Computed values

crystal & space group & theory & result \\
\hline
Na$_3$LaOs$_2$Si$_2$O$_{12}$ & Pn$\bar{3}$, no. 201 & r2SCAN & energy lowering from the most stable collinear to a non-collinear spin structure 3.1 meV per magnetic atom; energy gain of noncollinear order at fixed geometry 0.0 meV per magnetic atom; energy gain ΔE of the lowest spin order identified, collinear or noncollinear, vs. the candidate's own order 3.1 meV per magnetic atom; spin-spin angle θ$_{ij}$ of the nearest noncollinear pair 122 deg; net moment per magnetic atom from an unconstrained noncollinear calculation 0.00 Bohr magnetons; net magnetization after relaxing the spin orientations 0.00 T \\
Cs$_2$TlCoICl$_5$ & I4/mmm, no. 139 & r2SCAN+rVV10 & maximum on-site magnetic moment 2.45 Bohr magnetons; saturation magnetization 0.00 T; energy gain of the FM state over the most stable alternative spin configuration -81 meV per magnetic atom \\